Within PET-OMat-S (machine-learned potential), monoclinic Ti-Li-Zn-Sn compound Ti6Li2ZnSn3 (C2/m) is found to have a Hill shear modulus of 49.68 GPa, a VRH-averaged elastic modulus E of 126.0 GPa, a maximum phonon frequency at Γ (simulation cell) of 404.6 cm^-1, an excess enthalpy over a mechanical mixture of P4/mmm Ti2ZnSn and P4/mmm Ti2LiSn of -5.434 meV/atom, a Poisson's ratio (Voigt–Reuss–Hill average) of 0.269 and a polycrystalline longitudinal sound velocity of 5.229 km s⁻¹.
monoclinic Hg3Mg3Se2S4 (Cm) was studied in PET-MAD-S 1.6 (machine-learned potential), where its Hill shear modulus equals 16.18 GPa, its VRH-averaged elastic modulus E equals 43.99 GPa, its Poisson's ratio (Voigt–Reuss–Hill average) equals 0.359, its polycrystalline longitudinal sound velocity equals 3.767 km s⁻¹, its transverse elastic wave velocity in the polycrystal equals 1.765 km s⁻¹ and its Debye characteristic temperature from elastic data equals 200.7 K.
Sr2NF (Fd-3m) was studied in DFT-HSE06, where its Hill shear modulus equals 37.31 GPa, its VRH-averaged elastic modulus E equals 92.75 GPa, its elastic modulus C11 equals 101.0 GPa, its elastic modulus C12 equals 39.70 GPa, its elastic modulus C44 equals 42.57 GPa and its Poisson's ratio (Voigt–Reuss–Hill average) equals 0.243.
Within MACE-MPA-0 (machine-learned potential), CsErTe2 (R-3m) (remark: not the ground state) is found to have a Hill shear modulus of 15.23 GPa, a VRH-averaged elastic modulus E of 38.11 GPa, an elastic modulus C11 of 47.69 GPa, an elastic modulus C12 of 11.73 GPa, an elastic modulus C13 of 15.16 GPa and an elastic modulus C33 of 51.02 GPa.
CdHg3S3Se (R3m) was studied in Stillinger-Weber (force field), where its Hill shear modulus equals 26.10 GPa, its VRH-averaged elastic modulus E equals 68.67 GPa, its elastic modulus C11 equals 100.2 GPa, its elastic modulus C12 equals 44.37 GPa, its elastic modulus C13 equals 41.44 GPa and its elastic modulus C33 equals 104.0 GPa.
Within PET-OMat-S (machine-learned potential), hexagonal magnesium titanium tin carbide (MgTi4SnC2) (P-6m2) is found to have a Hill shear modulus of 61.69 GPa, a VRH-averaged elastic modulus E of 154.7 GPa, an elastic modulus C11 of 229.4 GPa, an elastic modulus C12 of 66.98 GPa, an elastic modulus C13 of 42.49 GPa and an elastic modulus C33 of 188.3 GPa.
Within PET-OMAD-S (machine-learned potential), Pb5S4Se (R-3m) is found to have a Hill shear modulus of 24.51 GPa, a VRH-averaged elastic modulus E of 63.56 GPa, an elastic modulus C11 of 84.26 GPa, an elastic modulus C12 of 28.13 GPa, an elastic modulus C13 of 44.12 GPa and an elastic modulus C33 of 67.76 GPa.
tetragonal cesium magnesium cadmium arsenide (CsMg2Cd2As3) (P4mm) was studied in PET-OMat-S (machine-learned potential), where its Hill shear modulus equals 15.08 GPa, its VRH-averaged elastic modulus E equals 37.85 GPa, its elastic modulus C11 equals 68.14 GPa, its elastic modulus C12 equals 15.21 GPa, its elastic modulus C13 equals 10.83 GPa and its elastic modulus C33 equals 34.67 GPa.
Within Stillinger-Weber (force field), orthorhombic cadmium mercury zinc sulfide (Cd2HgZnS4) (Pmm2) is found to have a Hill shear modulus of 30.96 GPa, a VRH-averaged elastic modulus E of 80.16 GPa, a maximum phonon frequency at Γ (simulation cell) of 434.4 cm^-1, a Poisson's ratio (Voigt–Reuss–Hill average) of 0.294, a polycrystalline longitudinal sound velocity of 4.412 km s⁻¹ and a transverse elastic wave velocity in the polycrystal of 2.382 km s⁻¹.
tetragonal cadmium zinc oxide (CdZn4O5) (I-4m2) was studied in DFT-r2SCAN, where its Hill shear modulus equals 32.49 GPa, its VRH-averaged elastic modulus E equals 90.50 GPa, its elastic modulus C11 equals 203.8 GPa, its elastic modulus C12 equals 85.06 GPa and its elastic modulus C13 equals 130.1 GPa.
Within MACE-MPA-0 (machine-learned potential), hexagonal sodium lithium telluride (NaLiTe) (P-62m) is found to have a Hill shear modulus of 18.28 GPa, a VRH-averaged elastic modulus E of 43.99 GPa, an elastic modulus C11 of 50.00 GPa, an elastic modulus C12 of 12.05 GPa, an elastic modulus C13 of 11.93 GPa and an elastic modulus C33 of 50.71 GPa.
Within DFT-PBEsol, orthorhombic Nb2AsP (Pmc21) is found to have a Hill shear modulus of 90.37 GPa, a VRH-averaged elastic modulus E of 228.2 GPa, a Poisson's ratio (Voigt–Reuss–Hill average) of 0.263, a polycrystalline longitudinal sound velocity of 6.216 km s⁻¹, a transverse elastic wave velocity in the polycrystal of 3.526 km s⁻¹ and a Debye characteristic temperature from elastic data of 457.0 K.
monoclinic Nb2CrTaV2C6 (C2) was studied in MACE-MPA-0 (machine-learned potential) (remark: not the ground state), where its Hill shear modulus equals 143.6 GPa, its VRH-averaged elastic modulus E equals 368.7 GPa, its maximum phonon frequency at Γ (simulation cell) equals 693.9 cm^-1, its Poisson's ratio (Voigt–Reuss–Hill average) equals 0.284, its polycrystalline longitudinal sound velocity equals 7.684 km s⁻¹ and its transverse elastic wave velocity in the polycrystal equals 4.221 km s⁻¹.
rhombohedral strontium silver fluoride (SrAg6F8) (R-3) was studied in PET-MAD-S 1.6 (machine-learned potential), where its Hill shear modulus equals 10.76 GPa, its VRH-averaged elastic modulus E equals 30.51 GPa, its elastic modulus C11 equals 72.07 GPa, its elastic modulus C12 equals 54.45 GPa, its elastic modulus C13 equals 58.39 GPa and its elastic modulus C33 equals 75.95 GPa.
trigonal barium hafnium zirconium oxide (Ba3Hf2ZrO9) (P-3m1) was studied in DFT-PBEsol, where its Hill shear modulus equals 103.2 GPa, its VRH-averaged elastic modulus E equals 256.8 GPa, its elastic modulus C11 equals 299.5 GPa, its elastic modulus C12 equals 95.04 GPa and its elastic modulus C13 equals 107.3 GPa.
Within DFT-PBEsol, monoclinic MgB2Se2S2 (Cm) is found to have a Hill shear modulus of 23.03 GPa, a VRH-averaged elastic modulus E of 57.29 GPa, a maximum phonon frequency at Γ (simulation cell) of 757.2 cm^-1, an excess enthalpy over a mechanical mixture of I4/m MgB2S4 and I4/m MgB2Se4 of 5.607 meV/atom, a Poisson's ratio (Voigt–Reuss–Hill average) of 0.244 and a polycrystalline longitudinal sound velocity of 4.424 km s⁻¹.